Calculated properties

At the r2SCAN level, MgPd4Pt3 (C2/m) shows an electric field gradient (EFG) V_zz at magnesium nuclei of 0.43 ×10²¹ V/m², a Mg-site field-gradient asymmetry parameter of 0.33, an absolute value of the nuclear quadrupole coupling constant of magnesium of 2.06 MHz and a highest nuclear quadrupole resonance frequency of magnesium of 0.607 MHz.
According to r2SCAN, Rh6PdPt5 (Immm) has a volume of 14.5 Å3/atom.
According to r2SCAN, Ba2Pd4Zn3Ga (P-4m2) has a bare intraband plasma frequency ħω_p of 3.73 eV, a minimum Drude plasma frequency over polarization directions of 2.53 eV, a lowest plasmon energy ħω_pl of 10.24 eV, a −ε_1/ε_2 at 633 nm of 0.61, a solar absorptivity of the opaque material of 36 % and a light transmittance τ_v of a 10 nm layer of 34 %.
According to r2SCAN, TlScIn2F6 (R-3) has a mean atoms-in-molecules (AIM) basin volume for Tl of 29.7 Å^3, a mean atoms-in-molecules (AIM) basin volume for Sc of 8.2 Å^3, a mean atoms-in-molecules (AIM) basin volume for In of 28.7 Å^3 and a mean atoms-in-molecules (AIM) basin volume for F of 15.3 Å^3.
According to HSE06, AgBi2US6 (R3) has a calculated bandgap of 2.18 eV.
At the r2SCAN+rVV10 level, Tl3Tb2HoSe6 (C2/m) shows a volume of 28.5 Å3/atom.
According to r2SCAN, Y2FeGe2 (C2/m) has a C11 of 151 GPa, a C12 of 56.9 GPa, a C13 of 37.7 GPa, a C22 of 176 GPa, a C23 of 54.1 GPa and a C33 of 174 GPa.
At the r2SCAN+U level, CoF3 (C2/c) shows an avg. spin mag. moment per Co (own + induced) of 4 μB.